Simulation summary

## TaNbPd12Zn2 [I4/mmm, tetragonal]
r2SCAN+SOC results
remark: doubtful: it includes the strain energy of another functional's geometry
energy relative to the composition-weighted average of TaPd6Zn and NbPd6Zn in their P4/mmm forms: 0.122 meV atom⁻¹